Calculations on ordered Cd0.5Zn0.5Te [P3m1, trigonal] (under -0.5% of biaxial strain in the (0001) plane) with PBE+D3 yield a computed widest gap near the Fermi level of 0.790 eV and a computed gap between filled and empty levels of 0.790 eV. With r²SCAN, we obtain for ZnS [Imm2] a density of 4.141 g/cm³, a mean distance to the nearest neighbour of 2.332 Å and a mean distance from S to its 4 nearest neighbours of 2.332 Å. In experiments on ZnS (α, P63mc), the density is 3.98 g/cm³ (300 K).